First-principles data

dissociative ionization of gaseous CF3SO3H into CF3SO3 + H⁺ + 2 e⁻ by electron impact, parent molecule: trifluoromethanesulfonic acid by CCSD(T)//ωB97X-D3(BJ) (remark: not checked against measurements) => thermochemical threshold E_th(0 K) 18.31 eV